Calculated properties

r2SCAN+rVV10 run on ordered In0.25Ga0.75Sb0.75As0.25 in P3m1, no. 156 finished: average volume per atom = 28.4 A^3/atom